Computed values

With r2SCAN + SOC, we obtain for conduction-band electrons in orthorhombic CaTiO$_{3}$ [Pnma, #62] a max. power factor/τ (T = 300 K) of 32 ×10¹⁰ W/(m K² s), a max. power factor/τ (T = 600 K) of 71 ×10¹⁰ W/(m K² s) and a max. power factor/τ (T = 900 K) of 100 ×10¹⁰ W/(m K² s).

Calculations on p-type carriers in rhombohedral HfS$_{2}$ [R-3m, #166] with HSE06 + SOC yield a max. power factor/τ (T = 300 K) of 14 ×10¹⁰ W/(m K² s), a max. power factor/τ (T = 600 K) of 32 ×10¹⁰ W/(m K² s) and a max. power factor/τ (T = 900 K) of 52 ×10¹⁰ W/(m K² s).